{"compound": "cleavage of fluorine from surface-bound SiF₃, with SiF₂ and F both staying adsorbed, on tetragonal MoSi₂(112) terminated by silicon", "method": "harmonic transition-state theory on rev-vdW-DF2", "remark": "this method missed its lab check on barriers", "log10 of the forward rate constant in s⁻¹ (200 °C)": 8.3, "log10 of the forward rate constant in s⁻¹ (300 °C)": 9.0, "log10 of the forward rate constant in s⁻¹ (400 °C)": 9.5, "log10 of the backward rate constant in s⁻¹ (300 °C, per site at unit coverages)": 9.3}
{"compound": "the reaction CH3NH2* → CH3* + NH2* on Ru(10-15)", "method": "harmonic transition-state theory on RPBE//rev-vdW-DF2", "log10 of the forward rate constant in s⁻¹ (200 °C)": -5.7, "log10 of the forward rate constant in s⁻¹ (300 °C)": -2.4, "log10 of the forward rate constant in s⁻¹ (400 °C)": -0.1, "log10 of the backward rate constant in s⁻¹ (300 °C, per site at unit coverages)": -11.1, "log10 of the reaction probability per collision from the gas (300 °C)": -11.7}
{"compound": "reaction of adsorbed NH₃ with adsorbed Cl to form adsorbed NH₂ and adsorbed HCl on the Si-terminated (111) facet of NiSi₂", "method": "harmonic transition-state theory on RPBE//rev-vdW-DF2", "remark": "a lower minimum lies just before the saddle", "log10 of the forward rate constant in s⁻¹ (200 °C, per site at unit coverages)": 5.7, "log10 of the forward rate constant in s⁻¹ (300 °C, per site at unit coverages)": 7.3, "log10 of the forward rate constant in s⁻¹ (400 °C, per site at unit coverages)": 8.4}
{"compound": "the reaction AlH(CH3)* → Al(CH3)* + H* on Al/Ir-terminated IrAl(110)", "method": "harmonic transition-state theory on optB88-vdW//rev-vdW-DF2", "remark": "the same calculation in rev-vdW-DF2 missed its lab check on barriers; a bond is so stretched that an adsorbate may be little more than its pieces", "log10 of the forward rate constant in s⁻¹ (200 °C)": 11.7, "log10 of the forward rate constant in s⁻¹ (300 °C)": 12.0, "log10 of the forward rate constant in s⁻¹ (400 °C)": 12.2}
{"compound": "*CH₂CC + *O → *CHCC + *OH on Mo(321)", "method": "harmonic transition-state theory on r2SCAN+rVV10//rev-vdW-DF2", "remark": "the same calculation in rev-vdW-DF2 missed its lab check on barriers", "log10 of the forward rate constant in s⁻¹ (200 °C, per site at unit coverages)": -2.5, "log10 of the forward rate constant in s⁻¹ (300 °C, per site at unit coverages)": 0.2, "log10 of the forward rate constant in s⁻¹ (400 °C, per site at unit coverages)": 2.1, "log10 of the backward rate constant in s⁻¹ (300 °C, per site at unit coverages)": 2.0}
{"compound": "cyclo[CH(SiI₂)CHCHCHCH]* → Cp(ads) + SiI₂* on the Si-terminated (101̄2) surface of TaSi₂", "method": "harmonic transition-state theory on RPBE//rev-vdW-DF2", "log10 of the forward rate constant in s⁻¹ (200 °C)": 4.3, "log10 of the forward rate constant in s⁻¹ (300 °C)": 5.9, "log10 of the forward rate constant in s⁻¹ (400 °C)": 7.1, "log10 of the backward rate constant in s⁻¹ (300 °C, per site at unit coverages)": 4.8}
{"compound": "acac(ads) + N2H4(ads) → Hacac(ads) + NH2NH(ads) on Rh(211)", "system": "Hacac: acetylacetone (enol), acac: acetylacetonate", "method": "harmonic transition-state theory on rev-vdW-DF2", "remark": "this method missed its lab check on barriers; a lower minimum lies just before the saddle", "log10 of the forward rate constant in s⁻¹ (200 °C, per site at unit coverages)": 7.8, "log10 of the forward rate constant in s⁻¹ (300 °C, per site at unit coverages)": 8.4, "log10 of the forward rate constant in s⁻¹ (400 °C, per site at unit coverages)": 8.8}
{"compound": "bond scission of adsorbed CH₂CH that gives CH₂* and CH* on the Al-terminated (110) surface of Al₃Ti", "method": "harmonic transition-state theory on r2SCAN+rVV10//rev-vdW-DF2", "remark": "the same calculation in rev-vdW-DF2 missed its lab check on barriers", "log10 of the forward rate constant in s⁻¹ (200 °C)": 4.1, "log10 of the forward rate constant in s⁻¹ (300 °C)": 5.7, "log10 of the forward rate constant in s⁻¹ (400 °C)": 6.8, "log10 of the backward rate constant in s⁻¹ (300 °C, per site at unit coverages)": 3.4}
{"compound": "CHCHCCO(a) → CHCHC(a) + CO(a) on the iridium (111) surface", "method": "harmonic transition-state theory on rev-vdW-DF2", "remark": "this method missed its lab check on barriers", "log10 of the forward rate constant in s⁻¹ (200 °C)": 9.9, "log10 of the forward rate constant in s⁻¹ (300 °C)": 10.5, "log10 of the forward rate constant in s⁻¹ (400 °C)": 11.0, "log10 of the backward rate constant in s⁻¹ (300 °C, per site at unit coverages)": 2.0}
{"compound": "Al(N(CH₃)₂)Cl* decomposition to Al(N(CH₃)₂)* + Cl* on the aluminum-terminated (110) surface of Al₃Ta", "method": "harmonic transition-state theory on r2SCAN+rVV10//rev-vdW-DF2", "remark": "the same calculation in rev-vdW-DF2 missed its lab check on barriers", "log10 of the forward rate constant in s⁻¹ (200 °C)": 3.3, "log10 of the forward rate constant in s⁻¹ (300 °C)": 4.9, "log10 of the forward rate constant in s⁻¹ (400 °C)": 6.0, "log10 of the backward rate constant in s⁻¹ (300 °C, per site at unit coverages)": 13.0}
{"compound": "bond scission of adsorbed SiH₂CH₂CHCH₂ that gives CH₂CHCH₂* and SiH₂* on the Si-terminated (111) surface of CoSi₂", "method": "harmonic transition-state theory on optB88-vdW//rev-vdW-DF2", "remark": "the same calculation in rev-vdW-DF2 missed its lab check on barriers", "log10 of the forward rate constant in s⁻¹ (200 °C)": 11.0, "log10 of the forward rate constant in s⁻¹ (300 °C)": 11.5, "log10 of the forward rate constant in s⁻¹ (400 °C)": 11.9, "log10 of the backward rate constant in s⁻¹ (300 °C, per site at unit coverages)": 10.7}
{"compound": "elementary step RuF₅* + AlH₂* → RuF₄* + AlH₂F* on Al-terminated RuAl(100)", "method": "harmonic transition-state theory on r2SCAN+rVV10//rev-vdW-DF2", "remark": "the same calculation in rev-vdW-DF2 missed its lab check on barriers", "log10 of the forward rate constant in s⁻¹ (200 °C, per site at unit coverages)": 2.5, "log10 of the forward rate constant in s⁻¹ (300 °C, per site at unit coverages)": 4.4, "log10 of the forward rate constant in s⁻¹ (400 °C, per site at unit coverages)": 5.8, "log10 of the backward rate constant in s⁻¹ (300 °C, per site at unit coverages)": -16.3}